Computed values

HSE06 ΔSCF on r2SCAN+rVV10 geometries predicts that an S atom (in CH3O3S; bonded to 3 O and C) of the adsorbed product of the step OH* + MeSO3H → O3SMe* + H2O on low-cristobalite SiO<sub>2</sub> (101) facet terminated by single silanols at 4.9/nm² (θ = 0.61 nm⁻²) (remark: not checked against measurements; the product may have lower forms) has a chemical shift ΔE<sub>b</sub> of the S 2p3/2 core level relative to S with 3 O and one C as bonded neighbours in an isolated CH3SO3H molecule of -0.03 eV.
harmonic transition-state theory on r2SCAN+rVV10//rev-vdW-DF2 predicts that the reaction CH3OH* + Cl* → CH3O* + HCl* on W(110) (remark: the same calculation in rev-vdW-DF2 missed its lab check on barriers) has a log10 of the forward rate constant in site⁻¹ s⁻¹ at 200 °C and unit coverages of -1.2, a log10 of the forward rate constant in site⁻¹ s⁻¹ at 300 °C and unit coverages of 1.5, a log10 of the forward rate constant in site⁻¹ s⁻¹ at 400 °C and unit coverages of 3.5 and a log10 of the reverse reaction rate per site in s⁻¹ at unit coverages and 300 °C of 8.4.
r2SCAN+rVV10 predicts that monoclinic (P21/c) HfO2 with Si on 6.25% of the cation sites (clamped to the polar phase's (111) plane at 0% biaxial strain, in its own lowest orientation, one quasi-random Hf30Si2O64 cell) (remark: not checked against measurements; the monoclinic phase is strongly distorted) has an average clamped static dielectric constant of 24.3, a clamped out-of-plane static permittivity, long axis ≈55° and twofold axis ≈55° from the film normal, normal within its acute angle of 19.9, an average high-frequency dielectric constant ε<sub>∞</sub> of 4.49, a lowest principal static dielectric constant at constant strain of 15.7, an intermediate principal value of the clamped static dielectric tensor of 23.0 and a highest principal static relative permittivity at constant strain of 34.4.
harmonic transition-state theory on r2SCAN+rVV10//rev-vdW-DF2 gives the fragmentation of surface-bound AlCp(N(CH<sub>3</sub>)<sub>2</sub>)2 into Al(N(CH<sub>3</sub>)<sub>2</sub>)2 and cyclopentadienyl adsorbates on the aluminum/cobalt-terminated (110) facet of CoAl (remark: the same calculation in rev-vdW-DF2 missed its lab check on barriers; the program warned about an electronic state; the energy of spin polarization is rev-vdW-DF2's; the slab's lower magnetic state isn't used) a log10(k<sub>f</sub>/s⁻¹) at 200 °C of 7.8, a log10(k<sub>f</sub>/s⁻¹) at 300 °C of 8.8 and a log10(k<sub>f</sub>/s⁻¹) at 400 °C of 9.6.
LDA on r2SCAN+rVV10 geometries predicts that a shorted capacitor of polar (Pca21) HfO2 (001) between Rh(111) electrodes (8 cation planes thick, fcc Rh strained to fit the film, abrupt single-domain model, polarization counted from cubic fluorite) (remark: the same calculation in HSE06 missed its lab check; the electrode is strained by up to 5.8%) has an electron Schottky barrier height with polarization pointing away from the interface of 2.17 eV, an electron barrier height for polarization directed toward the interface of 2.53 eV, a φ<sub>Bp</sub> at the interface where P points from the electrode into the film of 2.17 eV and a p-type SBH (polarization into the interface) of 1.81 eV.
ωB97M-V/C-PCM//B3LYP-D4 gives the aqueous cleavage of the Si-N bond of Si(OSi(OH)3)(OH)2-NHSiH3 (a cluster model of nitride with silica on it) by OH⁻ (3 additional explicit H₂O, etchant at 1 mol L⁻¹, associative reaction path) (remark: this method missed its lab check; ωB97M-V's Si-N barriers are far below those from measured etch rates) an overall free-energy barrier ΔG‡ (25 °C, largest climb from the reactants or any earlier minimum) of 55.1 kJ mol⁻¹ and a common logarithm of the transition-state theory (TST) rate per bond per second in 1 molar etchant at 25 °C of 3.1.
PBEsol (partly with r2SCAN force constants) + T-matrix and Boltzmann transport predicts that a N<sub>O</sub> center in alpha-alumina (R-3c, #167) (neutral defect, S = 1/2, concentration 1 × 10²⁰ cm⁻³, directionally averaged) (remark: the same calculation in r2SCAN missed its lab check; leaves out scattering by the defect's spin or reorientation) has a lattice thermal conductivity κ<sub>L</sub> at 200 K of 66.8 W/(m K), a lattice thermal conductivity κ<sub>L</sub> at 400 K of 24.5 W/(m K) and a lattice thermal conductivity κ<sub>L</sub> at 600 K of 15.6 W/(m K).
HSE06 ΔSCF predicts that a Si atom (bonded to 4 O at 1.60 to 1.63 Å; 6.2 Å into the amorphous SiO2 from the interface) in a stack of SiO<sub>2</sub>/Si(110) structure after nitridation (remark: atoms' shifts narrowly missed their lab check; one small model of the interface; the frozen core made Si's shifts 12% too large in test molecules; includes this model's interface dipole) has a core-level shift (CLS) of Si 2p from its mean binding energy at interior sites of the silicon layer of 3.89 eV.
r2SCAN+rVV10 predicts that a gain peak (mostly the symmetric C-H stretch of CH3 bonded to N; the lower in wavenumber of 2 such) in the infrared difference spectrum (after less before, reacting groups only, field normal to the surface, 20 cm-1 line width) of the step O-H* + SiMe2(NMe2)2 → O-SiMe2(NMe2)* + HNMe2 on hydroxylated m-HfO<sub>2</sub>(-111) with 2.3 terminal and 2.3 bridging OH groups per nm² (lateral cell size 1.3 nm²) (remark: not checked against measurements; the product may have lower forms) has a ΔI<sub>IR</sub> gained per cell (equal-height single line) of 25 km/mol.
ωB97X-D3(BJ) predicts that the gas-phase reaction C6H5NH2 + SiCl(OSiH3)3 → HCl + Si(OSiH3)3(NHC6H5) (second reactant: a molecular model of a chloride; surface modeled: silica) has a reaction entropy ΔS<sub>r</sub> (298 K, 1 bar) of -55.3 J/(mol K) and a ΣZPE(products) − ΣZPE(reactants) of -9.7 kJ mol⁻¹.
DD-RSH-CAM predicts that a Fe<sub>Cd</sub> center in wurtzite cadmium selenide (remark: this method missed its lab check on levels) has an emission FWHM at 300 K for electron capture in charge state +1 of 0.31 eV.
r²SCAN predicts that a H<sub>P</sub> center in zinc-blende indium phosphide (neutral, H relaxed off-center, resembling a vacancy-interstitial pair) has a H–In distance for the 2 nearest In atoms among the neighbors of H and of its initial site of 2.01 angstrom, a H–In stretching force constant for the 2 nearest In atoms among the neighbors of H and of its initial site of 1.2 eV/Å², a hydrogen–indium separation for the 3rd to 4th closest In atoms in the combined coordination environment of H and its starting site of 3.30 angstrom and a radial force constant for the 3rd to 4th shortest H–In contacts (counting In atoms neighbouring H or its unrelaxed site) of 0.1 eV/Å².
LAK on r2SCAN geometries predicts that an O atom (bonded to 2 In, 1 Ga and 1 Zn; 2.99 Å from the defect) at an O vacancy holding two H (charge 0; as two H on metals; the missing O was bonded to 2 In and 2 Zn; nearest metals In at 1.9 Å, In at 2.2 Å, Zn at 2.3 Å, Zn at 2.3 Å and Ga at 3.4 Å) in reduced-density amorphous InGaZnO<sub>4</sub> (ρ = 5.24 g cm⁻³) (remark: such values missed their lab check; a learned potential made the glass) has an electric quadrupole coupling constant C_Q of the O-17 nucleus of -2.57 MHz.
GGA-PBEsol predicts that the (11-21) twin boundary in WC-type WC (remark: not checked against measurements) has an interfacial energy of the grain boundary of 2.684 J m⁻².
CCSD(T)//ωB97X-D3(BJ) gives dissociative ionization of gaseous ZnFCl into ZnF + Cl⁺ + 2 e⁻ by electron impact (remark: not checked against measurements) a reaction threshold energy from thermochemistry at 0 K of 17.35 eV.
transition-state theory on optB88-vdW//r2SCAN+rVV10 predicts that the reaction MoCl5 → MoCl4* + Cl* at a full inhibitor layer of benzotriazole (bound by benzotriazole → C6H5N3*; 2.0 per nm²) on pristine Mo(110) (A = 1.54 nm², P = 10 Pa) (remark: not checked against measurements; an upper limit; the inhibitors move aside, over an unknown barrier; with estimated vibrations) has a log10 of the net rate per site in s⁻¹ at 250 °C, for this reaction in the absence of competing ones of 4.1, a log10 of the net rate per site in s⁻¹ at 400 °C, for this reaction in the absence of competing ones of 4.1 and a log10 of the net rate per site in s⁻¹ at 550 °C, for this reaction in the absence of competing ones of 4.0.